c-silicon, aluminum-iron pair (Al_Si–Fe_i), charge 0, spin 3/2, about Cs symmetry, nucleus: Fe with 9 Si at 2.45 to 2.80 Å and 1 Al at 2.46 Å, part of the defect and with the most spin
functional: HSE06
local spin population from Voronoi analysis: 2.771 electrons
s-projected spin magnetization within the atom's PAW sphere: 0.016 electrons
p contribution to the site's PAW-sphere spin magnetisation: 0.015 electrons
integrated d spin density inside the atomic PAW sphere: 2.710 electrons